We ran PBE+D3(BJ) on ordered In₀.₇₅Ga₀.₂₅Te in P3m1, No. 156 (keeping the In₃GaSe₄ lattice) and found that its density of states within about 0.2 eV of the Fermi level is 0.047 states/eV per atom.
When WHfSbP in Imm2, No. 44 is calculated with PBEsol (remark: doubtful), the density of states within about 0.2 eV of the Fermi level is 0.157 states/eV per atom.
We ran PBEsol on Ti₄CN₃ in C2/m, No. 12 ([100] axis strained by +1.6%, remaining dimensions unchanged) and found that its density of states within about 0.2 eV of the Fermi level is 0.361 states/eV per atom, its energy relative to the unstrained cell is 3.916 meV/atom and its uniaxial stress, positive in tension is 8.438 GPa.
When InN in P6̄m2, No. 187 is calculated with PBE, the density of states within about 0.2 eV of the Fermi level is 0.202 states/eV per atom, the mean Fermi velocity is 4.042 10⁵ m/s and the energy relative to the wurtzite structure is 574.8 meV/atom.
When Ir4Cd in R-3m is calculated with vdW-DF, the density of states within about 0.2 eV of the Fermi level is 0.994 states/eV per atom.
When Pb₄AuCo in I422, No. 97 is calculated with PBE, the density of states within about 0.2 eV of the Fermi level is 0.811 states/eV per atom, the spin polarisation near the Fermi level is -43.57 % and the largest spin moment on one atom is 1.429 μB.
When MoSi2-type AlAu₂ is calculated with LAK, the density of states within about 0.2 eV of the Fermi level is 0.217 states/eV per atom and the mean Fermi velocity is 12.62 10⁵ m/s.
We ran PBE on SbNbH₈ in C2/m, No. 12 and found that its density of states within about 0.2 eV of the Fermi level is 0.201 states/eV per atom.
We ran SCAN on YbScSi2 in Amm2 (+1.5% biaxial strain in the (100) plane, other dimensions held) and found that its density of states within about 0.2 eV of the Fermi level is 0.541 states/eV per atom and its mean Fermi velocity is 3.640 10⁵ m/s.
When MoWO₅ in Amm2, No. 38 is calculated with vdW-DF-C09, the density of states within about 0.2 eV of the Fermi level is 0.290 states/eV per atom.
We ran PBEsol on beta1-Cu3Al in Fm-3m and found that its density of states within about 0.2 eV of the Fermi level is 0.269 states/eV per atom, its mean Fermi velocity is 11.72 10⁵ m/s, its Drude plasma energy (mean over directions) is 9.140 eV and its resistivity times mean free path, ρλ (mean over directions) is 7.095 10⁻¹⁶ Ω m².
We ran PBE on Sn₂RbPCl₆ in P4/mmm, No. 123 and found that its density of states within about 0.2 eV of the Fermi level is 1.414 states/eV per atom.